With PET-OMat-S (machine-learned potential), we obtain for an Au-for-Pt substitution in L12 Pt₃Cr (1 in 24) a substitution energy of 0.57 eV. With BLYP, we obtain for a Ba-for-K substitution in Cu₄KS₃ (space group P4/mmm, no. 123) (1 in 4) (remark: doubtful: it includes the strain energy of another functional's geometry) a substitution energy of -1.84 eV.